Calculated properties

Sc$_2$Se$_2$Te (R$\bar{3}$m, #166) | r2SCAN+rVV10 | calculated band gap E$_g$: 1.31 eV
WMo$_2$Si$_6$ (C222, #21), -1.6% uniaxial strain along [010] | PET-OMAD-S+D3(BJ) (machine-learned potential) | ΔE vs. the undeformed cell: 4.029 meV atom⁻¹ | uniaxial normal stress (compression negative): -6.515 GPa
PtCo$_3$SnS$_2$ (R$\bar{3}$m, #166) | MACE-MPA-0 (machine-learned potential) | volume per atom: 15.0 Å^3/atom
Pb$_3$Se$_2$Te (C2/m, #12), Immm order | LDA (remark: doubtful: it includes the strain energy of another functional's geometry) | energy per atom referenced to the C2/c atomic arrangement: 1.778 meV atom⁻¹